Calculated properties

Q: What does r²SCAN give for a (001) film of Fe4Zn3 (about 10 Å thick ({100} on the underlying cubic axes))?
A: The net magnetic moment μ is 1.4 Bohr magnetons per atom.

Q: What does HSE give for a (110) slab of Fe4 Mg1 Rh5 in P4/mmm, No. 123 (film thickness 4.2 Å)?
A: The net magnetic moment μ is 1.8 Bohr magnetons per atom.

Task: estimate the r²SCAN result for a (010) slab of double perovskite LiLa$_2$ReO$_6$ (film thickness 11.3 Å).
Answer: net magnetic moment μ 0.2 Bohr magnetons per atom

Q: What does GGA-PBEsol give for a (101) slab of Co2 Fe3 Pd1 in P4/mmm, No. 123 (film thickness 10.4 Å)?
A: The net magnetic moment μ is 2.0 Bohr magnetons per atom.

Task: estimate the r²SCAN+SOC result for a (001) slab of O4 Ta1 Ti1 in P2/c, No. 13 (film thickness 5.0 Å).
Answer: net magnetic moment μ 0.2 Bohr magnetons per atom

Q: What does HSE12s give for the (001) surface of YVO3 in Pnma (5.2 Å film)?
A: The net magnetic moment μ is 0.4 Bohr magnetons per atom.

Task: estimate the GGA-PBEsol result for a (101) slab of As2 Co2 La1 in I4/mmm, No. 139 (film thickness 7.5 Å).
Answer: net magnetic moment μ 0.0 Bohr magnetons per atom

Q: What does HSE give for a (10$\bar{1}$0) slab of hexagonal cesium vanadium trichloride in P6$_3$/mmc, No. 194 (film thickness 12.4 Å) (remark: not the ground state)?
A: The net magnetic moment μ is 0.6 Bohr magnetons per atom.

Task: estimate the r²SCAN+rVV10 result for a (100) slab of Fe1 Li1 O3 in Pnna, No. 52 (film thickness 4.8 Å) (remark: not the ground state).
Answer: net magnetic moment μ 0.6 Bohr magnetons per atom

Q: What does GGA-PBEsol give for a (11$\bar{2}$0) slab of S2 Sm1 Tl1 in R$\bar{3}$m, No. 166 (film thickness 4.1 Å)?
A: The net magnetic moment μ is 1.2 Bohr magnetons per atom.

Task: estimate the GGA-PBEsol result for Fe5Sb2As2 in Imm2.
Answer: net magnetic moment μ 0.8 Bohr magnetons per atom

Task: estimate the r²SCAN+rVV10 result for a nanosheet of I6 Mg2 V1 in C2/m, No. 12 (N = 2 layers).
Answer: net magnetic moment μ 0.3 Bohr magnetons per atom

Task: estimate the DD-RSH-CAM result for KMnF3 in I4/mcm (remark: not the ground state).
Answer: net magnetic moment μ 1.0 Bohr magnetons per atom

Q: What does GGA-PBEsol give for a slab model of the (0001) surface of Ag2 Pt3 (thickness of about 12 Å, with substitution of the outermost Pt by Ru)?
A: The net magnetic moment μ is 0.4 Bohr magnetons per atom.

Q: What does HISS give for F6 Fr1 Mn1 Rb1 in F$\bar{4}$3m, No. 216?
A: The net magnetic moment μ is 0.3 Bohr magnetons per atom.

Q: What does r²SCAN give for a (10$\bar{1}$1) slab of Fe6 V7 in R$\bar{3}$m, No. 166 (film thickness 8.0 Å) (remark: doubtful)?
A: The net magnetic moment μ is 1.1 Bohr magnetons per atom.

Task: estimate the HSE result for CoNiCu3 in I4mm (remark: doubtful: the cells may be in different spin or electronic states, so their differences needn't come from the stated change).
Answer: net magnetic moment μ 0.5 Bohr magnetons per atom

Q: What does GGA-PBEsol give for Co5 Ir1 Ni1 in I4mm, No. 107?
A: The net magnetic moment μ is 1.2 Bohr magnetons per atom.

Task: estimate the GGA-PBEsol result for Co2 Cu2 Ni1 in R$\bar{3}$m, No. 166.
Answer: net magnetic moment μ 0.8 Bohr magnetons per atom

Q: What does r²SCAN give for Fe4 Ga2 In1 Mg1 Ru8 in I4/mmm, No. 139?
A: The net magnetic moment μ is 0.8 Bohr magnetons per atom.

Q: What does r²SCAN+rVV10 give for Mn1 Re3 Si4 Sr4 in I$\bar{4}$2m, No. 121 (remark: not the ground state)?
A: The net magnetic moment μ is 0.4 Bohr magnetons per atom.

Task: estimate the HSE result for F6 Mo1 Na1 in Fm$\bar{3}$m, No. 225.
Answer: net magnetic moment μ 0.1 Bohr magnetons per atom

Q: What does r²SCAN give for the (11-20) surface of Co3Al in P-6m2 (6.4 Å film)?
A: The net magnetic moment μ is 1.3 Bohr magnetons per atom.

Q: What does r²SCAN give for the (0001) surface of Nb4VSn2 in R-3m (13.1 Å film)?
A: The net magnetic moment μ is 0.1 Bohr magnetons per atom.